Calculated properties

| formula | symmetry | case | functional | remark | result |
|---|---|---|---|---|---|
| layered hexagonal (held flat) GaN with Zn on 33.3% of the cation sites and Ta on 16.7% of the cation sites | - | stress-free, one quasi-random Ga24Zn16Ta8N48 cell | GGA-PBEsol | not checked against measurements | energy relative to the wurtzite phase 195.5 meV per formula unit |
| amorphous oxide with a metal composition of In:Ga:Zn = 2:1:1 | - | O atom (bonded to 2 In and 1 Zn; 2.90 Å from the defect) at an O vacancy holding two H (charge 0; as two H on metals; the missing O was bonded to 2 Ga and 1 Zn; nearest metals Ga at 1.9 Å, Zn at 1.9 Å, Ga at 2.2 Å, Ga at 2.8 Å and In at 3.6 Å) | r²SCAN | such values missed their lab check; a learned potential made the glass; includes a lasting rearrangement of the glass | quadrupole coupling C_Q of ¹⁷O 5.63 MHz; field-gradient asymmetry η 0.32 |
| wurtzite Al$_{0.67}$Sc$_{0.33}$N(0001) film sandwiched between V-terminated VN(111) electrodes under short-circuit conditions | - | rock-salt VN strained to fit a film 8 cation layers thick, ordered alloy with the less common cation in zigzag chains, sharp interfaces, single domain, polarized away from the interface in question | r²SCAN+rVV10 | not checked against measurements; an electrode reconstructed | distance from the film's outermost cations to the electrode's first plane 2.35 Å; buckling of the electrode's first plane 0.13 Å; Bader charge of the nearer half of the electrode 4.86 e/nm²; mean Bader charge of the film's outermost N -2.13 e; greatest height of the film's N beyond its outermost cations 0.84 Å |
| N at the Ir(111)/α-quartz SiO$_{2}$(0001) coincidence interface with O-terminated SiO$_{2}$ | - | one impurity atom per 0.83 nm², near-coincidence match of 13:4 surface cells, in-plane rotation 13.9°, misfit accommodated by straining SiO$_{2}$ -0.4% and -0.4% | GGA-PBEsol | not checked against measurements; an idealized interface, with no sites tried inside the SiO2; the partner has distorted | segregation energy from an interstitial site in bulk Ir (negative if bound) (most stable site) -2.13 eV |
| gas-phase reaction SiMeF3 → SiMeF2 + F | - | - | PBE0-D3(BJ) | - | bond dissociation enthalpy at 298 K 658.4 kJ/mol; reaction entropy at 298 K and 1 bar 155 J/(mol K) |
| amorphous Al$_{2}$O$_{3}$ film on amorphous InGa$_{3}$Zn$_{2}$O$_{8}$ | - | O vacancy with added 2 H (charge +4; 0.7 Å into the amorphous InGa3Zn2O8 from the interface; nearest its centre are O at 1.4 Å, Ga at 1.8 Å and O at 1.9 Å) in a stack | PBEsol on HSE06 geometries | atoms' shifts narrowly missed their lab check; one small model of the interface; includes a wider rearrangement of the stack; the passivant doesn't stay bonded at the defect | initial-state Zn 2p binding-energy shift caused by the defect (one atom 5.5 Å from the defect's centre) 0.44 eV |
| single Mo adatom on α-cristobalite SiO2(101) with 4.9 NH2 per nm² | - | no chemical reaction with the support | GGA-PBEsol | the same calculation in r2SCAN+rVV10 missed its lab check; the surface is metastable, as it has a lower form | binding energy against the free atom (positive if bound) 0.41 eV |
| CH$_{3}$NH(a) → CH$_{3}$(a) + NH(a), IrAl(110), Al/Ir termination | - | - | optB88-vdW//rev-vdW-DF2 | the same calculation in rev-vdW-DF2 missed its lab check; a lower path, on which other bonds change too, may exist | activation barrier from the adsorbed reactant 1.96 eV |
| alpha-Al$_{2}$O$_{3}$ | R-3c | Fe$_{i}$ center, charge -1, spin 1/2, about C1 symmetry, nucleus: Al with 4 O at 1.78 to 2.20 Å and 1 Fe at 2.14 Å, 2.14 Å from the atom with the most spin | DD-PBE0 on HSE06 geometries | this charge is never the stable one | quadrupole coupling eQVzz/h of ²⁷Al -20.1 MHz; net spin on the atom (in its Voronoi cell) -0.097 electrons |
| bare copper (111) facet | - | etch step HF(g) → F (on 3 Cu) + H (on 3 Cu) (HF breaking its H-F bond), 0.88 nm² surface cell | transition-state theory on r²SCAN+rVV10 | not checked against measurements | log10 of the rate of crossing the barrier in s⁻¹ (from the gas at 1 Torr, per free site, 25 °C) -3.8; log10 of the rate of crossing the barrier in s⁻¹ (from the gas at 1 Torr, per free site, 250 °C) -0.5; log10 of the rate of crossing the barrier in s⁻¹ (from the gas at 1 Torr, per free site, 600 °C) 1.4; log10 of the rate constant of crossing the barrier in s⁻¹ (from the adsorbed state, 25 °C) 1.1; log10 of the rate constant of crossing the barrier in s⁻¹ (from the adsorbed state, 250 °C) 5.6 |
| amorphous oxide of In and Ga in the atomic ratio 1:1 | - | Ga atom (bonded to 5 O at 1.89 to 2.14 Å), pristine, quenched model 4 | HSE06 on r²SCAN geometries | such values missed their lab check; a learned potential made the glass | quadrupole coupling C_Q of ⁷¹Ga -18.8 MHz |
| reaction WCl$_{3}$(NH$_{2}$)(g) + e⁻ → WCl$_{3}$⁺(g) + NH$_{2}$⁻(g) + e⁻ | - | - | CCSD(T)//ωB97X-D3(BJ) | not checked against measurements; a ground state's spin is unsure | thermochemical threshold energy at 0 K 11.08 eV |
| gas-phase dissociation Co(CO)(NO)(NCMe) → Co(CO)(NO) + MeCN | - | NCMe: acetonitrile | B2GP-PLYP-D3(BJ)//ωB97X-D3(BJ) | not checked against measurements | bond dissociation energy at 0 K 1.21 eV |
| SiHF-Si bond cleavage on model Si(100) (edge of a Si10 cage, H caps, etchant: F⁻, solvent: water) | - | 3 additional explicit water molecules, 1 M etchant, associative mechanism | r²SCAN-D4/SMD//B3LYP-D4 | this method missed its lab check; the change with temperature is unreliable; B3LYP-D4 and ωB97M-V disagree, so the saddle may be misplaced | log10 of the Eyring rate per bond in s⁻¹ (80 °C, 1 mol/L of etchant) 3.8 |
| m-HfO$_{2}$(001) between two TaN(001) contacts | - | model's 2 Ta atoms bonded to four N and one O in the electrode in a stack | PBEsol on r²SCAN geometries | atoms' shifts narrowly missed their lab check; one small model of the interface; the stack has a lower, rebuilt form | mean initial-state Ta 4f binding-energy shift (relative to the mean line inside the electrode) 0.03 eV; lowest initial-state Ta 4f binding-energy shift (relative to the mean line inside the electrode) -0.24 eV; highest initial-state Ta 4f binding-energy shift (relative to the mean line inside the electrode) 0.31 eV |
| gas-phase dissociation ZrCl3(OSiMe3) → ZrCl3 + OSiMe3 | - | - | PBE0-D3(BJ)//ωB97X-D3(BJ) | not checked against measurements | bond dissociation energy at 0 K 5.66 eV |